| Crystal | Case | Method | Remark | Co-adsorption energy of both molecules before reaction (negative if bound) [eV] | Reaction energy (from the separated reactants to the separated products) [eV] |
|---|---|---|---|---|---|
| α-cristobalite SiO$_{2}$(101) surface with a single-silanol density of 4.9 nm⁻² | reaction O-HfI3* + H2O + H2O → O-HfI2(OH)* + HI + H2O (co-reactant's ligand exchange; following O-H* + HfI4 → O-HfI3* + HI; the grafted Hf is bonded to one O and one OH of the surface), cell cross-section 1.63 nm² parallel to the surface | ωB97M-V//r2SCAN+rVV10 | not checked against measurements | -1.77 | 0.07 |